cobalt sulfarsenide (space group Pmn21, orthorhombic) was studied in DFT-HSE06, where its HSE06 BTE lattice thermal conductivity κL in the best-conducting direction at 300 K equals 59.15 W/m-K.

Sr2ScSbO6 (space group P21/c) was studied in DFT-HSE06, where its HSE06 BTE lattice thermal conductivity κL in the best-conducting direction at 300 K equals 3.83 W/m-K.

ordered Mg0.5Cd0.5Te (space group P-4m2, tetragonal) (temperature: 300) was studied in DFT-HSE06, where its HSE06 BTE lattice thermal conductivity κL in the best-conducting direction at 300 K equals 6.69 W/m-K, its mean lattice contribution to the thermal conductivity at 300 K with all elements monoisotopic (Boltzmann equation, HSE06) equals 6.53 W/m-K, its relative weight of the four-phonon channel in the scattering of phonons that carry heat, from HSE06-based Boltzmann transport at 300 K equals 20.2 %, its phonon mean free path at 50% cumulative lattice thermal conductivity at 300 K (BTE, HSE06) equals 112.5 nm, its HSE06 lattice thermal conductivity in the a direction at 300 K from the phonon BTE equals 6.69 W/m-K and its κL along b at 300 K (BTE, HSE06) equals 6.69 W/m-K.

GaAl2N3 (space group Cm, monoclinic) (temperature: 300) was studied in DFT-HSE06, where its HSE06 BTE lattice thermal conductivity κL in the best-conducting direction at 300 K equals 155.13 W/m-K, its mean lattice contribution to the thermal conductivity at 300 K with all elements monoisotopic (Boltzmann equation, HSE06) equals 134.64 W/m-K, its relative weight of the four-phonon channel in the scattering of phonons that carry heat, from HSE06-based Boltzmann transport at 300 K equals 1.9 %, its phonon mean free path at 50% cumulative lattice thermal conductivity at 300 K (BTE, HSE06) equals 616.3 nm, its HSE06 lattice thermal conductivity in the a direction at 300 K from the phonon BTE equals 110.46 W/m-K and its κL along b at 300 K (BTE, HSE06) equals 155.13 W/m-K.

B20 RuGe (temperature: 300) was studied in DFT-HSE06, where its HSE06 BTE lattice thermal conductivity κL in the best-conducting direction at 300 K equals 11.69 W/m-K, its mean lattice contribution to the thermal conductivity at 300 K with all elements monoisotopic (Boltzmann equation, HSE06) equals 12.41 W/m-K, its relative weight of the four-phonon channel in the scattering of phonons that carry heat, from HSE06-based Boltzmann transport at 300 K equals 3.4 %, its phonon mean free path at 50% cumulative lattice thermal conductivity at 300 K (BTE, HSE06) equals 40.7 nm, its HSE06 lattice thermal conductivity in the a direction at 300 K from the phonon BTE equals 11.69 W/m-K and its κL along b at 300 K (BTE, HSE06) equals 11.69 W/m-K.

Within DFT-HSE06, KZn4SbO7 (space group P63mc) (temperature: 300) is found to have a HSE06 BTE lattice thermal conductivity κL in the best-conducting direction at 300 K of 5.95 W/m-K, a mean lattice contribution to the thermal conductivity at 300 K with all elements monoisotopic (Boltzmann equation, HSE06) of 5.87 W/m-K, a relative weight of the four-phonon channel in the scattering of phonons that carry heat, from HSE06-based Boltzmann transport at 300 K of 15.5 %, a phonon mean free path at 50% cumulative lattice thermal conductivity at 300 K (BTE, HSE06) of 45.3 nm, a HSE06 lattice thermal conductivity in the a direction at 300 K from the phonon BTE of 5.95 W/m-K and a κL along b at 300 K (BTE, HSE06) of 5.95 W/m-K.

Within DFT-HSE06, layered lithium niobite is found to have a HSE06 BTE lattice thermal conductivity κL in the best-conducting direction at 300 K of 24.09 W/m-K.

Ca2BiF (space group P21/c) was studied in DFT-HSE06, where its HSE06 BTE lattice thermal conductivity κL in the best-conducting direction at 300 K equals 1.23 W/m-K.

Within DFT-HSE06, MgBeGe2As4 (space group I-42m, tetragonal) is found to have a HSE06 BTE lattice thermal conductivity κL in the best-conducting direction at 300 K of 27.01 W/m-K.

lanthanum borate (space group Pnma, orthorhombic) was studied in DFT-HSE06, where its HSE06 BTE lattice thermal conductivity κL in the best-conducting direction at 300 K equals 3.31 W/m-K and its HSE06 gain in phonon thermal conductivity at 300 K on removing isotope scattering equals 9.65 %.

MgHgTe2 (space group I-42d) (temperature: 300) was studied in DFT-HSE06, where its HSE06 BTE lattice thermal conductivity κL in the best-conducting direction at 300 K equals 1.20 W/m-K, its mean lattice contribution to the thermal conductivity at 300 K with all elements monoisotopic (Boltzmann equation, HSE06) equals 1.18 W/m-K, its relative weight of the four-phonon channel in the scattering of phonons that carry heat, from HSE06-based Boltzmann transport at 300 K equals 25.6 %, its phonon mean free path at 50% cumulative lattice thermal conductivity at 300 K (BTE, HSE06) equals 91.1 nm, its HSE06 lattice thermal conductivity in the a direction at 300 K from the phonon BTE equals 1.15 W/m-K and its κL along b at 300 K (BTE, HSE06) equals 1.15 W/m-K.

Ga4GeSb2Te (space group I-42m, tetragonal) (temperature: 300) was studied in HSE06+D3, where its HSE06 BTE lattice thermal conductivity κL in the best-conducting direction at 300 K equals 16.44 W/m-K, its mean lattice contribution to the thermal conductivity at 300 K with all elements monoisotopic (Boltzmann equation, HSE06) equals 16.26 W/m-K, its relative weight of the four-phonon channel in the scattering of phonons that carry heat, from HSE06-based Boltzmann transport at 300 K equals 11.9 %, its phonon mean free path at 50% cumulative lattice thermal conductivity at 300 K (BTE, HSE06) equals 172.0 nm, its HSE06 lattice thermal conductivity in the a direction at 300 K from the phonon BTE equals 16.44 W/m-K and its κL along b at 300 K (BTE, HSE06) equals 16.44 W/m-K.

Within DFT-HSE06, Ga2AlAsSe3 (space group Cm) (temperature: 300) is found to have a HSE06 BTE lattice thermal conductivity κL in the best-conducting direction at 300 K of 14.17 W/m-K, a mean lattice contribution to the thermal conductivity at 300 K with all elements monoisotopic (Boltzmann equation, HSE06) of 9.78 W/m-K, a relative weight of the four-phonon channel in the scattering of phonons that carry heat, from HSE06-based Boltzmann transport at 300 K of 15.0 %, a phonon mean free path at 50% cumulative lattice thermal conductivity at 300 K (BTE, HSE06) of 79.3 nm, a HSE06 lattice thermal conductivity in the a direction at 300 K from the phonon BTE of 7.91 W/m-K and a κL along b at 300 K (BTE, HSE06) of 14.17 W/m-K.

Within DFT-HSE06, Sr3Ga2N4 (space group Pnna, orthorhombic) is found to have a HSE06 BTE lattice thermal conductivity κL in the best-conducting direction at 300 K of 3.18 W/m-K.

Mg2GaSbN4 (space group Pc, monoclinic) (temperature: 300) was studied in DFT-HSE06, where its HSE06 BTE lattice thermal conductivity κL in the best-conducting direction at 300 K equals 55.61 W/m-K, its mean lattice contribution to the thermal conductivity at 300 K with all elements monoisotopic (Boltzmann equation, HSE06) equals 53.59 W/m-K, its relative weight of the four-phonon channel in the scattering of phonons that carry heat, from HSE06-based Boltzmann transport at 300 K equals 2.2 %, its phonon mean free path at 50% cumulative lattice thermal conductivity at 300 K (BTE, HSE06) equals 350.1 nm, its HSE06 lattice thermal conductivity in the a direction at 300 K from the phonon BTE equals 49.07 W/m-K and its κL along b at 300 K (BTE, HSE06) equals 51.15 W/m-K.

SrCu2O3 (space group Cmmm, orthorhombic) (temperature: 300) was studied in DFT-HSE06 (remark: without scattering by spins), where its HSE06 BTE lattice thermal conductivity κL in the best-conducting direction at 300 K equals 10.95 W/m-K, its mean lattice contribution to the thermal conductivity at 300 K with all elements monoisotopic (Boltzmann equation, HSE06) equals 7.87 W/m-K, its HSE06 lattice thermal conductivity in the a direction at 300 K from the phonon BTE equals 10.95 W/m-K, its κL along b at 300 K (BTE, HSE06) equals 8.25 W/m-K and its phonon thermal conductivity along c at 300 K from Boltzmann transport calculations with the HSE06 hybrid functional equals 4.27 W/m-K.

tetradymite-type Sb2Te2Se (space group R-3m, rhombohedral) (temperature: 300) was studied in HSE06+D3, where its HSE06 BTE lattice thermal conductivity κL in the best-conducting direction at 300 K equals 3.19 W/m-K, its mean lattice contribution to the thermal conductivity at 300 K with all elements monoisotopic (Boltzmann equation, HSE06) equals 2.37 W/m-K, its relative weight of the four-phonon channel in the scattering of phonons that carry heat, from HSE06-based Boltzmann transport at 300 K equals 10.0 %, its phonon mean free path at 50% cumulative lattice thermal conductivity at 300 K (BTE, HSE06) equals 21.6 nm, its HSE06 lattice thermal conductivity in the a direction at 300 K from the phonon BTE equals 3.19 W/m-K and its κL along b at 300 K (BTE, HSE06) equals 3.19 W/m-K.

Experimentally, AgGaTe2 (I-42d) has a thermal conductivity of 1 W/(m K) (chalcopyrite, 300 K). Within DFT-HSE06, AgGaTe2 (space group I-42d) (temperature: 300) is found to have a HSE06 BTE lattice thermal conductivity κL in the best-conducting direction at 300 K of 2.08 W/m-K, a mean lattice contribution to the thermal conductivity at 300 K with all elements monoisotopic (Boltzmann equation, HSE06) of 2.09 W/m-K, a relative weight of the four-phonon channel in the scattering of phonons that carry heat, from HSE06-based Boltzmann transport at 300 K of 21.7 %, a phonon mean free path at 50% cumulative lattice thermal conductivity at 300 K (BTE, HSE06) of 100.6 nm, a HSE06 lattice thermal conductivity in the a direction at 300 K from the phonon BTE of 2.08 W/m-K and a κL along b at 300 K (BTE, HSE06) of 2.08 W/m-K.

Within DFT-HSE06, LaZnPO (space group R-3m, rhombohedral) is found to have a HSE06 BTE lattice thermal conductivity κL in the best-conducting direction at 300 K of 10.00 W/m-K.

Within HSE06+D3, ordered Cd0.5Zn0.5SnAs2 (space group I-4, tetragonal) (temperature: 300) is found to have a HSE06 BTE lattice thermal conductivity κL in the best-conducting direction at 300 K of 11.44 W/m-K, a mean lattice contribution to the thermal conductivity at 300 K with all elements monoisotopic (Boltzmann equation, HSE06) of 11.54 W/m-K, a relative weight of the four-phonon channel in the scattering of phonons that carry heat, from HSE06-based Boltzmann transport at 300 K of 16.9 %, a phonon mean free path at 50% cumulative lattice thermal conductivity at 300 K (BTE, HSE06) of 284.4 nm, a HSE06 lattice thermal conductivity in the a direction at 300 K from the phonon BTE of 11.44 W/m-K and a κL along b at 300 K (BTE, HSE06) of 11.44 W/m-K.

GeV3O9 (space group P4212, tetragonal) (temperature: 300) was studied in DFT-HSE06 (remark: without scattering by spins), where its HSE06 BTE lattice thermal conductivity κL in the best-conducting direction at 300 K equals 3.50 W/m-K, its mean lattice contribution to the thermal conductivity at 300 K with all elements monoisotopic (Boltzmann equation, HSE06) equals 3.31 W/m-K, its HSE06 lattice thermal conductivity in the a direction at 300 K from the phonon BTE equals 3.18 W/m-K, its κL along b at 300 K (BTE, HSE06) equals 3.18 W/m-K and its phonon thermal conductivity along c at 300 K from Boltzmann transport calculations with the HSE06 hybrid functional equals 3.50 W/m-K.

zinc diarsenide (space group P21/c, monoclinic) was studied in DFT-HSE06, where its HSE06 BTE lattice thermal conductivity κL in the best-conducting direction at 300 K equals 11.99 W/m-K and its HSE06 gain in phonon thermal conductivity at 300 K on removing isotope scattering equals 1.0 %.

Within DFT-HSE06, BaMnTeO6 (space group P312) (temperature: 300) (remark: without scattering by spins) is found to have a HSE06 BTE lattice thermal conductivity κL in the best-conducting direction at 300 K of 10.27 W/m-K, a mean lattice contribution to the thermal conductivity at 300 K with all elements monoisotopic (Boltzmann equation, HSE06) of 8.47 W/m-K, a HSE06 lattice thermal conductivity in the a direction at 300 K from the phonon BTE of 10.27 W/m-K, a κL along b at 300 K (BTE, HSE06) of 10.27 W/m-K and a phonon thermal conductivity along c at 300 K from Boltzmann transport calculations with the HSE06 hybrid functional of 4.56 W/m-K.

Within DFT-HSE06, BaMn2O(AsO4)2 (space group C2) (temperature: 300) (remark: without scattering by spins) is found to have a HSE06 BTE lattice thermal conductivity κL in the best-conducting direction at 300 K of 3.66 W/m-K, a mean lattice contribution to the thermal conductivity at 300 K with all elements monoisotopic (Boltzmann equation, HSE06) of 2.55 W/m-K, a HSE06 lattice thermal conductivity in the a direction at 300 K from the phonon BTE of 3.63 W/m-K, a κL along b at 300 K (BTE, HSE06) of 2.54 W/m-K and a phonon thermal conductivity along c at 300 K from Boltzmann transport calculations with the HSE06 hybrid functional of 1.51 W/m-K.